Relaxed structures from a DFT study of Cd substituting for Ti at the (11-21)[1-100] symmetric tilt grain boundary in hcp Ti; one Cd atom per 0.25 nm² of boundary, pulled along its normal at 0 K with the lateral lattice held, 36-site bicrystal 5.1 Å across at its narrowest with boundaries 13 Å apart

They can include metastable forms, forms that only their symmetry keeps from distorting, and reference structures, such as a clean host or a free molecule. Many lattices were held, and may come from another functional. Learned potentials proposed many of the starting structures, and made any amorphous part.

A periodic cell (2 Cd and 34 Ti atoms), relaxed in RPBE with the lattice held, which leaves a tensile stress of 10.4 GPa along z:
36
Lattice="5.1397 0 0 2.5699 4.9176 0 0 0 28.7909" pbc="T T T"
Ti 2.771 0.406 0.116
Ti 3.688 3.213 1
Cd 5.733 1.158 1.983
Ti 6.185 4.009 2.879
Ti 3.06 1.869 3.741
Ti 3.77 4.464 4.478
Ti 5.518 2.213 5.135
Ti 6.303 4.848 5.849
Ti 3.101 2.686 6.681
Ti 1.098 0.569 7.519
Ti 5.625 3.324 8.331
Ti 3.818 1.068 9.034
Ti 2.953 3.735 9.732
Ti 1.125 1.412 10.513
Ti 5.674 4.246 11.183
Cd 3.782 2.162 12.251
Ti 7.347 4.666 13.9
Ti 1.638 1.804 14.232
Ti 4.813 3.941 14.662
Ti 3.821 1.534 16.142
Ti 6.892 3.586 16.562
Ti 1.272 0.719 16.908
Ti 4.728 3.333 18.536
Ti 4.273 0.457 18.919
Ti 2.164 2.494 19.29
Ti 1.338 0.167 20.892
Ti 4.385 2.231 21.252
Ti 6.477 4.286 21.685
Ti 2.237 1.906 23.154
Ti 4.282 4.011 23.637
Ti 4.833 1.206 24.073
Ti 6.628 3.681 25.44
Ti 2.065 0.835 25.917
Ti 3.96 2.925 26.746
Ti 5.2 0.322 27.726
Ti 6.495 2.798 28.228

A periodic cell (2 Cd and 34 Ti atoms), relaxed in RPBE with the lattice held, which leaves a tensile stress of 11.6 GPa along z:
36
Lattice="5.1397 0 0 2.5699 4.9176 0 0 0 28.6006" pbc="T T T"
Ti 2.725 0.27 0.071
Ti 3.557 3.076 0.993
Cd 0.573 1.063 1.971
Ti 6.139 3.897 2.98
Ti 3.022 1.748 3.825
Ti 3.708 4.347 4.536
Ti 5.464 2.087 5.236
Ti 6.231 4.729 5.947
Ti 3.034 2.558 6.792
Ti 1.049 0.411 7.641
Ti 5.535 3.13 8.437
Ti 3.735 0.868 9.157
Ti 2.879 3.523 9.864
Ti 1.034 1.184 10.692
Ti 5.568 4.002 11.349
Cd 3.614 1.895 12.381
Ti 2.486 4.492 13.39
Ti 1.227 2.124 14.15
Ti 5.009 4.526 14.497
Ti 3.864 1.962 15.527
Ti 7.137 4.019 16.278
Ti 1.594 1.079 17.025
Ti 4.783 3.284 17.995
Ti 4.044 0.598 18.743
Ti 2.232 2.833 19.408
Ti 1.489 0.18 20.249
Ti 4.739 2.351 21.019
Ti 6.633 4.525 21.819
Ti 2.233 1.872 22.654
Ti 4.052 4.094 23.284
Ti 4.846 1.455 24.104
Ti 6.791 3.624 25.016
Ti 2.104 0.71 25.668
Ti 3.903 2.794 26.652
Ti 5.173 0.165 27.493
Ti 6.468 2.628 27.865

A periodic cell (36 Ti atoms), relaxed in r2SCAN with the lattice held, which leaves a tensile stress of 0.5 GPa along z:
36
Lattice="5.0919 0 0 2.546 4.8719 0 0 0 25.1305" pbc="T T T"
Ti 2.53 0.332 0.192
Ti 3.796 2.906 0.948
Ti 5.439 0.821 1.801
Ti 6.056 3.724 2.439
Ti 2.705 1.528 3.177
Ti 3.669 4.102 3.93
Ti 5.268 1.848 4.472
Ti 6.198 4.462 5.206
Ti 2.825 2.259 5.952
Ti 0.994 0.175 6.628
Ti 5.257 2.844 7.375
Ti 3.642 0.586 8.109
Ti 2.693 3.202 8.647
Ti 1.112 0.903 9.403
Ti 5.402 3.582 10.139
Ti 3.466 1.62 10.78
Ti 2.562 4.405 11.633
Ti 1.283 2.106 12.387
Ti 5.1 4.54 12.756
Ti 3.837 1.962 13.512
Ti 2.197 4.049 14.367
Ti 1.573 1.153 15.003
Ti 4.925 3.348 15.739
Ti 3.965 0.773 16.491
Ti 2.361 3.024 17.041
Ti 1.436 0.406 17.771
Ti 4.811 2.611 18.517
Ti 6.634 4.701 19.193
Ti 2.371 2.034 19.939
Ti 3.992 4.288 20.67
Ti 4.936 1.668 21.217
Ti 6.522 3.965 21.971
Ti 2.234 1.287 22.704
Ti 4.16 3.257 23.345
Ti 5.068 0.472 24.199
Ti 6.349 2.768 24.952

A periodic cell (36 Ti atoms), relaxed in r2SCAN with the lattice held, which leaves a tensile stress of 5.2 GPa along z:
36
Lattice="5.0919 0 0 2.546 4.8719 0 0 0 25.8844" pbc="T T T"
Ti 2.551 0.299 0.174
Ti 3.816 2.875 0.964
Ti 5.481 0.782 1.848
Ti 6.033 3.706 2.512
Ti 2.737 1.523 3.272
Ti 3.649 4.098 4.068
Ti 5.296 1.841 4.597
Ti 6.178 4.456 5.361
Ti 2.845 2.249 6.128
Ti 0.966 0.175 6.828
Ti 5.272 2.841 7.595
Ti 3.607 0.584 8.36
Ti 2.709 3.199 8.888
Ti 1.074 0.903 9.684
Ti 5.418 3.591 10.444
Ti 3.421 1.647 11.109
Ti 2.542 4.426 11.992
Ti 1.262 2.131 12.783
Ti 5.081 4.566 13.116
Ti 3.815 1.99 13.906
Ti 2.15 4.084 14.789
Ti 1.599 1.158 15.455
Ti 4.895 3.341 16.214
Ti 3.982 0.766 17.01
Ti 2.336 3.024 17.537
Ti 1.454 0.41 18.303
Ti 4.786 2.615 19.069
Ti 6.665 4.689 19.77
Ti 2.36 2.023 20.537
Ti 4.025 4.281 21.301
Ti 4.924 1.666 21.83
Ti 6.558 3.963 22.626
Ti 2.215 1.274 23.386
Ti 4.21 3.22 24.05
Ti 5.089 0.44 24.934
Ti 6.37 2.735 25.725

A periodic cell (36 Ti atoms), relaxed in r2SCAN with the lattice held, which leaves a tensile stress of 9.0 GPa along z:
36
Lattice="5.0919 0 0 2.546 4.8719 0 0 0 26.6384" pbc="T T T"
Ti 2.57 0.249 0.147
Ti 3.837 2.827 0.972
Ti 0.449 0.731 1.895
Ti 6 3.693 2.581
Ti 2.77 1.53 3.375
Ti 3.639 4.101 4.212
Ti 5.322 1.84 4.721
Ti 6.166 4.448 5.512
Ti 2.875 2.247 6.302
Ti 0.94 0.188 7.028
Ti 5.29 2.862 7.818
Ti 3.587 0.599 8.611
Ti 2.725 3.209 9.119
Ti 1.047 0.909 9.956
Ti 5.454 3.618 10.749
Ti 3.366 1.708 11.436
Ti 2.525 4.485 12.359
Ti 1.245 2.191 13.184
Ti 5.065 4.628 13.465
Ti 3.797 2.051 14.291
Ti 7.184 4.146 15.214
Ti 1.636 1.182 15.9
Ti 4.865 3.346 16.694
Ti 3.996 0.775 17.532
Ti 2.313 3.038 18.037
Ti 1.469 0.43 18.83
Ti 4.757 2.629 19.622
Ti 6.695 4.686 20.347
Ti 2.347 2.013 21.138
Ti 4.048 4.278 21.931
Ti 4.911 1.668 22.437
Ti 6.588 3.969 23.275
Ti 2.181 1.26 24.068
Ti 4.268 3.17 24.755
Ti 5.11 0.392 25.677
Ti 6.389 2.686 26.503

A periodic cell (36 Ti atoms), relaxed in r2SCAN with the lattice held, which leaves a tensile stress of 12.0 GPa along z:
36
Lattice="5.0919 0 0 2.546 4.8719 0 0 0 27.3923" pbc="T T T"
Ti 2.569 0.197 0.123
Ti 3.839 2.777 0.974
Ti 0.493 0.684 1.944
Ti 5.956 3.665 2.64
Ti 2.796 1.531 3.477
Ti 3.622 4.095 4.345
Ti 5.341 1.841 4.857
Ti 6.151 4.436 5.666
Ti 2.899 2.25 6.475
Ti 0.922 0.191 7.225
Ti 5.306 2.875 8.043
Ti 3.568 0.601 8.844
Ti 2.741 3.219 9.357
Ti 1.022 0.91 10.228
Ti 5.501 3.651 11.062
Ti 3.328 1.76 11.758
Ti 2.525 4.538 12.729
Ti 1.251 2.247 13.578
Ti 5.068 4.682 13.818
Ti 3.799 2.102 14.668
Ti 7.147 4.196 15.639
Ti 1.683 1.215 16.334
Ti 4.843 3.348 17.171
Ti 4.018 0.784 18.04
Ti 2.297 3.037 18.551
Ti 1.489 0.443 19.362
Ti 4.74 2.626 20.171
Ti 6.717 4.688 20.922
Ti 2.333 2.002 21.736
Ti 4.07 4.279 22.541
Ti 4.896 1.66 23.053
Ti 6.616 3.968 23.924
Ti 2.136 1.228 24.759
Ti 4.31 3.12 25.455
Ti 5.112 0.343 26.426
Ti 6.389 2.634 27.276

A periodic cell (36 Ti atoms), relaxed in r2SCAN with the lattice held, which leaves a tensile stress of 14.4 GPa along z:
36
Lattice="5.0919 0 0 2.546 4.8719 0 0 0 28.1462" pbc="T T T"
Ti 2.564 0.131 0.114
Ti 3.836 2.712 0.982
Ti 0.522 0.622 1.989
Ti 5.925 3.607 2.69
Ti 2.827 1.498 3.571
Ti 3.612 4.065 4.46
Ti 5.368 1.828 4.996
Ti 6.138 4.416 5.819
Ti 2.931 2.252 6.649
Ti 0.906 0.19 7.43
Ti 5.334 2.894 8.265
Ti 3.558 0.612 9.084
Ti 2.767 3.244 9.617
Ti 1.007 0.938 10.51
Ti 5.547 3.702 11.387
Ti 3.309 1.817 12.09
Ti 2.539 4.595 13.099
Ti 1.263 2.306 13.964
Ti 5.082 4.742 14.186
Ti 3.81 2.159 15.053
Ti 7.125 4.251 16.062
Ti 1.723 1.265 16.763
Ti 4.82 3.373 17.642
Ti 4.035 0.805 18.533
Ti 2.278 3.043 19.072
Ti 1.507 0.452 19.89
Ti 4.722 2.621 20.721
Ti 6.737 4.689 21.5
Ti 2.312 1.984 22.331
Ti 4.091 4.265 23.152
Ti 4.878 1.629 23.692
Ti 6.641 3.933 24.584
Ti 2.101 1.168 25.461
Ti 4.336 3.055 26.164
Ti 5.107 0.277 27.173
Ti 6.384 2.567 28.038

A periodic cell (36 Ti atoms), relaxed in r2SCAN with the lattice held, which leaves a tensile stress of 16.2 GPa along z:
36
Lattice="5.0919 0 0 2.546 4.8719 0 0 0 28.9001" pbc="T T T"
Ti 2.537 0.032 0.11
Ti 3.808 2.612 0.985
Ti 0.511 0.524 2.02
Ti 5.877 3.502 2.724
Ti 2.846 1.418 3.644
Ti 3.579 4.017 4.549
Ti 5.386 1.809 5.154
Ti 6.108 4.419 5.98
Ti 2.924 2.263 6.824
Ti 0.906 0.174 7.627
Ti 5.363 2.892 8.465
Ti 3.539 0.629 9.296
Ti 2.799 3.291 9.901
Ti 0.987 1.019 10.802
Ti 5.591 3.804 11.725
Ti 3.317 1.913 12.429
Ti 2.567 4.696 13.462
Ti 1.292 2.405 14.338
Ti 5.111 4.841 14.559
Ti 3.84 2.261 15.436
Ti 7.134 4.348 16.471
Ti 1.77 1.369 17.173
Ti 4.802 3.453 18.096
Ti 4.07 0.855 19.001
Ti 2.261 3.061 19.603
Ti 1.539 0.454 20.435
Ti 4.724 2.61 21.274
Ti 6.737 4.701 22.072
Ti 2.287 1.987 22.916
Ti 4.112 4.248 23.744
Ti 4.848 1.583 24.348
Ti 6.662 3.854 25.254
Ti 2.057 1.067 26.175
Ti 4.329 2.962 26.877
Ti 5.08 0.176 27.912
Ti 6.355 2.468 28.788

A periodic cell (36 Ti atoms), relaxed in r2SCAN with the lattice held, which leaves a tensile stress of 17.2 GPa along z:
36
Lattice="5.0919 0 0 2.546 4.8719 0 0 0 29.654" pbc="T T T"
Ti 5.058 4.759 0.119
Ti 3.782 2.463 1.001
Ti 0.499 0.379 2.047
Ti 5.834 3.356 2.75
Ti 2.872 1.287 3.72
Ti 3.543 3.943 4.638
Ti 5.407 1.766 5.311
Ti 6.081 4.411 6.155
Ti 2.92 2.262 7.003
Ti 0.911 0.159 7.819
Ti 5.394 2.884 8.676
Ti 3.512 0.666 9.519
Ti 2.835 3.363 10.196
Ti 0.959 1.149 11.116
Ti 5.634 3.952 12.082
Ti 3.336 2.055 12.786
Ti 2.595 4.841 13.831
Ti 6.411 2.545 14.712
Ti 2.593 0.109 14.944
Ti 3.868 2.405 15.827
Ti 7.151 4.489 16.873
Ti 1.816 1.512 17.575
Ti 4.777 3.581 18.545
Ti 4.107 0.923 19.465
Ti 2.238 3.096 20.14
Ti 1.572 0.446 20.985
Ti 4.732 2.595 21.837
Ti 6.735 4.7 22.651
Ti 2.261 1.98 23.5
Ti 4.137 4.204 24.344
Ti 4.815 1.507 25.018
Ti 6.692 3.721 25.938
Ti 2.014 0.917 26.909
Ti 4.316 2.813 27.612
Ti 5.056 0.026 28.658
Ti 1.238 2.323 29.54

A periodic cell (36 Ti atoms), relaxed in r2SCAN with the lattice held, which leaves a tensile stress of 18.0 GPa along z:
36
Lattice="5.0919 0 0 2.546 4.8719 0 0 0 30.408" pbc="T T T"
Ti 5.04 4.589 0.124
Ti 3.763 2.289 1.01
Ti 0.485 0.204 2.061
Ti 5.794 3.182 2.774
Ti 2.907 1.128 3.782
Ti 3.51 3.846 4.718
Ti 5.428 1.698 5.451
Ti 6.055 4.384 6.309
Ti 2.92 2.242 7.165
Ti 0.903 0.142 8.002
Ti 5.433 2.887 8.881
Ti 3.477 0.727 9.744
Ti 2.868 3.464 10.489
Ti 0.924 1.317 11.43
Ti 5.671 4.134 12.429
Ti 3.345 2.241 13.147
Ti 5.158 0.155 14.198
Ti 6.426 2.727 15.083
Ti 2.608 0.292 15.326
Ti 3.884 2.592 16.213
Ti 7.163 4.676 17.266
Ti 1.853 1.696 17.98
Ti 4.745 3.751 18.98
Ti 4.142 1.028 19.924
Ti 2.205 3.163 20.664
Ti 1.612 0.454 21.529
Ti 4.727 2.584 22.406
Ti 6.741 4.686 23.239
Ti 2.238 1.956 24.096
Ti 4.16 4.14 24.956
Ti 4.785 1.414 25.689
Ti 6.727 3.567 26.625
Ti 1.976 0.75 27.635
Ti 4.307 2.642 28.347
Ti 2.49 4.725 29.398
Ti 1.221 2.153 30.285

A periodic cell (36 Ti atoms), relaxed in r2SCAN with the lattice held, which leaves a tensile stress of 18.8 GPa along z:
36
Lattice="5.0919 0 0 2.546 4.8719 0 0 0 31.1619" pbc="T T T"
Ti 5.035 4.441 0.151
Ti 3.748 2.136 1.042
Ti 0.484 0.057 2.095
Ti 5.759 3.039 2.821
Ti 2.949 0.991 3.865
Ti 3.497 3.757 4.817
Ti 5.45 1.63 5.594
Ti 6.04 4.344 6.464
Ti 2.942 2.221 7.336
Ti 0.888 0.137 8.21
Ti 5.475 2.911 9.112
Ti 3.463 0.791 9.992
Ti 2.892 3.553 10.784
Ti 0.898 1.45 11.742
Ti 5.719 4.278 12.768
Ti 3.349 2.394 13.505
Ti 5.175 0.311 14.563
Ti 6.438 2.879 15.454
Ti 2.619 0.443 15.724
Ti 3.901 2.746 16.617
Ti 7.166 4.828 17.674
Ti 1.894 1.84 18.403
Ti 4.712 3.886 19.437
Ti 4.162 1.117 20.395
Ti 2.192 3.232 21.178
Ti 1.636 0.494 22.057
Ti 4.709 2.602 22.948
Ti 6.759 4.689 23.817
Ti 2.209 1.933 24.698
Ti 4.182 4.079 25.574
Ti 4.764 1.327 26.353
Ti 6.764 3.429 27.308
Ti 1.938 0.603 28.348
Ti 4.302 2.492 29.077
Ti 2.475 4.572 30.13
Ti 1.217 2.006 31.018

A periodic cell (36 Ti atoms), relaxed in r2SCAN with the lattice held, which leaves a tensile stress of 17.4 GPa along z:
36
Lattice="5.0919 0 0 2.546 4.8719 0 0 0 31.9158" pbc="T T T"
Ti 4.96 4.336 0.268
Ti 3.939 1.885 1.117
Ti 3.081 4.72 2.359
Ti 5.536 3.073 3.219
Ti 3.56 0.985 4.104
Ti 3.051 3.827 5.104
Ti 5.526 1.962 6.117
Ti 6.085 4.73 6.992
Ti 2.868 2.512 7.846
Ti 1.039 0.285 8.609
Ti 5.39 2.927 9.365
Ti 3.564 0.703 10.203
Ti 2.981 3.444 10.999
Ti 0.878 1.375 11.822
Ti 5.656 4.233 12.884
Ti 3.494 2.205 13.727
Ti 0.294 0.062 14.471
Ti 6.251 2.671 15.372
Ti 2.892 0.432 15.948
Ti 3.691 3.019 16.839
Ti 7.038 4.846 18.315
Ti 2.217 1.717 19.004
Ti 4.162 3.849 19.952
Ti 4.24 0.867 21.049
Ti 2.207 2.937 21.901
Ti 1.54 0.282 22.759
Ti 4.844 2.554 23.521
Ti 6.624 4.826 24.265
Ti 2.243 2.2 25.069
Ti 4.214 4.349 25.951
Ti 4.264 1.376 26.982
Ti 2.189 3.446 27.88
Ti 1.715 0.635 28.779
Ti 4.215 2.516 29.81
Ti 7.426 4.659 30.692
Ti 1.467 2.048 31.494

A periodic cell (36 Ti atoms), relaxed in r2SCAN with the lattice held, which leaves a tensile stress of 18.3 GPa along z:
36
Lattice="5.0919 0 0 2.546 4.8719 0 0 0 32.6697" pbc="T T T"
Ti 4.868 4.23 0.229
Ti 3.987 1.714 1.1
Ti 3.107 4.611 2.495
Ti 5.485 2.978 3.319
Ti 3.557 0.887 4.202
Ti 3.053 3.744 5.226
Ti 5.517 1.888 6.245
Ti 6.069 4.67 7.148
Ti 2.887 2.481 8.016
Ti 1.01 0.282 8.809
Ti 5.402 2.947 9.6
Ti 3.544 0.741 10.452
Ti 2.982 3.49 11.263
Ti 0.848 1.434 12.104
Ti 5.68 4.312 13.186
Ti 3.489 2.285 14.059
Ti 0.31 0.143 14.796
Ti 6.23 2.761 15.704
Ti 2.928 0.526 16.298
Ti 3.665 3.142 17.228
Ti 4.483 0.09 18.781
Ti 2.236 1.817 19.506
Ti 4.131 3.948 20.455
Ti 4.277 0.936 21.527
Ti 2.207 2.984 22.442
Ti 1.557 0.312 23.309
Ti 4.839 2.569 24.089
Ti 6.637 4.833 24.864
Ti 2.244 2.192 25.67
Ti 4.236 4.329 26.584
Ti 4.237 1.323 27.633
Ti 2.196 3.398 28.521
Ti 1.705 0.578 29.449
Ti 4.2 2.463 30.507
Ti 7.386 4.601 31.355
Ti 1.481 1.969 32.183

A periodic cell (36 Ti atoms), relaxed in r2SCAN with the lattice held, which leaves a tensile stress of 18.8 GPa along z:
36
Lattice="5.0919 0 0 2.546 4.8719 0 0 0 33.4236" pbc="T T T"
Ti 4.683 4.036 0.131
Ti 3.934 1.446 1.091
Ti 3.202 4.574 2.644
Ti 5.421 2.841 3.315
Ti 3.56 0.709 4.365
Ti 3.509 3.767 5.405
Ti 5.534 1.74 6.32
Ti 6.071 4.53 7.239
Ti 3.108 2.472 8.137
Ti 0.973 0.416 9.072
Ti 5.513 3.163 9.924
Ti 3.623 0.97 10.759
Ti 3.01 3.68 11.576
Ti 0.928 1.595 12.394
Ti 5.744 4.474 13.498
Ti 3.536 2.442 14.396
Ti 0.371 0.295 15.097
Ti 6.261 2.901 16.033
Ti 3.009 0.664 16.596
Ti 3.671 3.316 17.595
Ti 4.444 0.181 19.246
Ti 2.239 1.926 19.979
Ti 4.087 4.051 20.961
Ti 4.256 1.004 21.99
Ti 2.155 3.025 22.943
Ti 1.53 0.325 23.839
Ti 4.764 2.543 24.644
Ti 6.605 4.778 25.464
Ti 2.186 2.11 26.269
Ti 4.2 4.228 27.218
Ti 4.145 1.196 28.276
Ti 2.129 3.269 29.144
Ti 1.641 0.425 30.124
Ti 4.083 2.314 31.188
Ti 7.263 4.45 31.992
Ti 1.395 1.8 32.88

A periodic cell (36 Ti atoms), relaxed in r2SCAN with the lattice held, which leaves a tensile stress of 17.9 GPa along z:
36
Lattice="5.0919 0 0 2.546 4.8719 0 0 0 31.5388" pbc="T T T"
Ti 5.236 4.459 0.525
Ti 3.513 2.211 1.391
Ti 0.314 0.067 2.199
Ti 5.538 3.03 3.235
Ti 3.445 1.008 4.203
Ti 2.95 3.81 5.052
Ti 5.517 1.936 6.098
Ti 6.072 4.684 7.038
Ti 2.875 2.472 7.822
Ti 1.014 0.266 8.61
Ti 5.389 2.916 9.444
Ti 3.476 0.744 10.289
Ti 2.89 3.489 11.03
Ti 0.93 1.352 11.99
Ti 5.687 4.171 12.991
Ti 3.353 2.281 13.7
Ti 5.165 0.199 14.755
Ti 6.436 2.769 15.638
Ti 2.616 0.332 15.88
Ti 3.894 2.633 16.764
Ti 7.173 4.719 17.815
Ti 1.865 1.738 18.529
Ti 4.757 3.792 19.521
Ti 4.143 1.081 20.469
Ti 2.214 3.226 21.207
Ti 1.597 0.528 22.034
Ti 4.787 2.7 22.91
Ti 6.717 4.849 23.731
Ti 2.233 2.153 24.551
Ti 4.179 4.309 25.427
Ti 4.669 1.473 26.329
Ti 2.233 3.347 27.405
Ti 1.618 0.602 28.37
Ti 4.426 2.318 29.074
Ti 2.659 4.165 30.51
Ti 0.965 1.838 31.41

A periodic cell (36 Ti atoms), relaxed in r2SCAN with the lattice held, which leaves a tensile stress of 17.7 GPa along z:
36
Lattice="5.0919 0 0 2.546 4.8719 0 0 0 31.3503" pbc="T T T"
Ti 5.221 4.514 0.506
Ti 3.507 2.255 1.376
Ti 0.296 0.106 2.175
Ti 5.542 3.057 3.205
Ti 3.432 1.039 4.177
Ti 2.939 3.836 5.017
Ti 5.515 1.956 6.063
Ti 6.067 4.701 7.002
Ti 2.867 2.487 7.781
Ti 1.015 0.273 8.569
Ti 5.376 2.913 9.389
Ti 3.486 0.726 10.226
Ti 2.882 3.459 10.96
Ti 0.934 1.311 11.911
Ti 5.687 4.125 12.913
Ti 3.354 2.234 13.615
Ti 5.171 0.153 14.669
Ti 6.444 2.724 15.555
Ti 2.622 0.286 15.796
Ti 3.903 2.586 16.674
Ti 7.189 4.675 17.724
Ti 1.873 1.696 18.438
Ti 4.773 3.751 19.42
Ti 4.163 1.04 20.374
Ti 2.224 3.177 21.109
Ti 1.608 0.478 21.942
Ti 4.824 2.665 22.807
Ti 6.714 4.842 23.603
Ti 2.276 2.175 24.396
Ti 4.196 4.362 25.275
Ti 4.7 1.543 26.145
Ti 2.234 3.415 27.224
Ti 1.633 0.673 28.201
Ti 4.451 2.417 28.887
Ti 2.647 4.23 30.311
Ti 6.055 1.897 31.223

A periodic cell (36 Ti atoms), relaxed in PBEsol with the lattice held, which leaves a tensile stress of 0.4 GPa along z:
36
Lattice="5.0243 0 0 2.5122 4.8072 0 0 0 24.7968" pbc="T T T"
Ti 2.468 0.411 0.245
Ti 3.684 2.963 0.943
Ti 5.279 0.89 1.774
Ti 6.004 3.643 2.396
Ti 2.676 1.479 3.115
Ti 3.588 4.04 3.817
Ti 5.211 1.848 4.452
Ti 6.088 4.448 5.137
Ti 2.746 2.27 5.866
Ti 1.021 0.133 6.529
Ti 5.215 2.759 7.259
Ti 3.579 0.553 7.942
Ti 2.691 3.169 8.579
Ti 1.091 0.922 9.283
Ti 5.299 3.569 9.999
Ti 3.52 1.509 10.621
Ti 2.594 4.241 11.455
Ti 1.302 1.982 12.145
Ti 5.069 4.384 12.646
Ti 3.855 1.832 13.343
Ti 2.262 3.904 14.174
Ti 1.526 1.16 14.793
Ti 4.861 3.325 15.513
Ti 3.948 0.764 16.211
Ti 2.324 2.953 16.851
Ti 1.447 0.352 17.537
Ti 4.79 2.53 18.264
Ti 6.511 4.67 18.926
Ti 2.321 2.044 19.657
Ti 3.957 4.248 20.339
Ti 4.845 1.632 20.975
Ti 6.444 3.879 21.681
Ti 2.236 1.232 22.396
Ti 4.019 3.29 23.018
Ti 4.942 0.559 23.852
Ti 6.236 2.815 24.547

A periodic cell (36 Ti atoms), relaxed in PBEsol with the lattice held, which leaves a tensile stress of 5.0 GPa along z:
36
Lattice="5.0243 0 0 2.5122 4.8072 0 0 0 25.5407" pbc="T T T"
Ti 2.486 0.361 0.21
Ti 3.708 2.912 0.953
Ti 5.337 0.838 1.825
Ti 5.962 3.647 2.474
Ti 2.692 1.492 3.214
Ti 3.576 4.046 3.975
Ti 5.228 1.841 4.565
Ti 6.074 4.436 5.292
Ti 2.774 2.251 6.04
Ti 0.979 0.149 6.727
Ti 5.213 2.77 7.478
Ti 3.548 0.557 8.203
Ti 2.688 3.16 8.791
Ti 1.061 0.906 9.555
Ti 5.327 3.558 10.296
Ti 3.439 1.56 10.942
Ti 2.557 4.293 11.815
Ti 1.266 2.038 12.559
Ti 5.035 4.443 12.978
Ti 3.812 1.892 13.724
Ti 2.18 3.965 14.595
Ti 1.56 1.152 15.242
Ti 4.829 3.308 15.986
Ti 3.944 0.755 16.748
Ti 2.293 2.96 17.332
Ti 1.444 0.368 18.061
Ti 4.745 2.553 18.812
Ti 6.544 4.653 19.497
Ti 2.308 2.03 20.249
Ti 3.971 4.245 20.976
Ti 4.832 1.643 21.562
Ti 6.459 3.898 22.323
Ti 2.194 1.247 23.067
Ti 4.084 3.244 23.713
Ti 4.963 0.509 24.584
Ti 6.254 2.764 25.33

A periodic cell (36 Ti atoms), relaxed in PBEsol with the lattice held, which leaves a tensile stress of 8.7 GPa along z:
36
Lattice="5.0243 0 0 2.5122 4.8072 0 0 0 26.2846" pbc="T T T"
Ti 2.5 0.298 0.186
Ti 3.723 2.849 0.965
Ti 5.39 0.778 1.876
Ti 5.925 3.627 2.541
Ti 2.716 1.488 3.316
Ti 3.563 4.039 4.122
Ti 5.25 1.83 4.688
Ti 6.062 4.419 5.443
Ti 2.804 2.236 6.218
Ti 0.947 0.156 6.927
Ti 5.226 2.781 7.702
Ti 3.525 0.561 8.457
Ti 2.701 3.16 9.023
Ti 1.035 0.903 9.828
Ti 5.363 3.572 10.604
Ti 3.386 1.611 11.268
Ti 2.541 4.348 12.179
Ti 1.252 2.092 12.959
Ti 5.021 4.496 13.328
Ti 3.797 1.945 14.108
Ti 2.13 4.015 15.019
Ti 1.596 1.168 15.683
Ti 4.803 3.306 16.458
Ti 3.957 0.755 17.264
Ti 2.27 2.964 17.832
Ti 1.458 0.375 18.584
Ti 4.718 2.56 19.361
Ti 6.573 4.641 20.069
Ti 2.293 2.015 20.842
Ti 3.995 4.235 21.6
Ti 4.819 1.636 22.166
Ti 6.484 3.892 22.969
Ti 2.157 1.225 23.746
Ti 4.136 3.185 24.41
Ti 4.979 0.445 25.32
Ti 6.268 2.702 26.102

A periodic cell (36 Ti atoms), relaxed in PBEsol with the lattice held, which leaves a tensile stress of 11.5 GPa along z:
36
Lattice="5.0243 0 0 2.5122 4.8072 0 0 0 27.0285" pbc="T T T"
Ti 2.496 0.226 0.166
Ti 3.72 2.775 0.968
Ti 0.397 0.712 1.919
Ti 5.882 3.577 2.592
Ti 2.736 1.463 3.406
Ti 3.539 4.015 4.242
Ti 5.269 1.816 4.815
Ti 6.039 4.401 5.59
Ti 2.825 2.23 6.39
Ti 0.922 0.154 7.116
Ti 5.244 2.791 7.919
Ti 3.5 0.569 8.692
Ti 2.719 3.178 9.265
Ti 1.011 0.922 10.102
Ti 5.403 3.616 10.917
Ti 3.351 1.673 11.588
Ti 2.542 4.417 12.54
Ti 1.254 2.159 13.344
Ti 5.023 4.563 13.68
Ti 3.798 2.013 14.482
Ti 7.121 4.076 15.435
Ti 1.636 1.212 16.106
Ti 4.782 3.325 16.92
Ti 3.977 0.773 17.757
Ti 2.247 2.972 18.33
Ti 1.478 0.387 19.103
Ti 4.693 2.557 19.906
Ti 6.597 4.633 20.631
Ti 2.274 1.996 21.432
Ti 4.016 4.218 22.207
Ti 4.798 1.61 22.78
Ti 6.506 3.865 23.616
Ti 2.116 1.172 24.431
Ti 4.167 3.116 25.101
Ti 4.976 0.372 26.053
Ti 6.264 2.63 26.856

A periodic cell (36 Ti atoms), relaxed in PBEsol with the lattice held, which leaves a tensile stress of 13.7 GPa along z:
36
Lattice="5.0243 0 0 2.5122 4.8072 0 0 0 27.7724" pbc="T T T"
Ti 2.491 0.137 0.154
Ti 3.715 2.685 0.976
Ti 0.422 0.627 1.958
Ti 5.848 3.5 2.636
Ti 2.76 1.409 3.488
Ti 3.522 3.971 4.347
Ti 5.293 1.79 4.945
Ti 6.02 4.379 5.742
Ti 2.852 2.232 6.562
Ti 0.907 0.157 7.31
Ti 5.271 2.814 8.137
Ti 3.485 0.598 8.928
Ti 2.744 3.224 9.525
Ti 0.995 0.978 10.388
Ti 5.444 3.696 11.237
Ti 3.336 1.76 11.915
Ti 2.552 4.508 12.899
Ti 1.263 2.248 13.719
Ti 5.031 4.652 14.041
Ti 3.807 2.104 14.862
Ti 7.101 4.163 15.845
Ti 1.673 1.291 16.522
Ti 4.761 3.383 17.374
Ti 4 0.82 18.233
Ti 2.228 3.001 18.831
Ti 1.502 0.411 19.627
Ti 4.67 2.558 20.45
Ti 6.616 4.633 21.198
Ti 2.25 1.975 22.023
Ti 4.036 4.192 22.815
Ti 4.777 1.566 23.412
Ti 6.527 3.812 24.275
Ti 2.078 1.094 25.124
Ti 4.187 3.029 25.802
Ti 4.971 0.282 26.786
Ti 6.26 2.541 27.605
